Compound	System	Theory	Remark	Quadrupole coupling C_Q of ⁷¹Ga [MHz]	Field-gradient asymmetry η
amorphous-phase InGaZnO4	Ga atom (neighbours O at 1.88, 1.92, 1.97 and 2.05 Å; H at 1.63 Å; nearest metal Zn at 2.97 Å; 1.63 Å from the defect) at an O vacancy holding one H (charge -1; as H on metal; the missing O was bonded to 2 Ga and 1 Zn; nearest metals In at 2.0 Å, In at 2.1 Å, In at 2.4 Å, Ga at 2.8 Å and Ga at 3.5 Å)	r²SCAN	such values missed their lab check; a learned potential made the glass; it may ionize in a larger cell; metals trap two of the electrons, and in HSE06 such forms are almost never as stable as charge +1	-25.5	0.30